Calculated properties

RbLiZn3O4 in Cm; r²SCAN; bulk modulus 94 GPa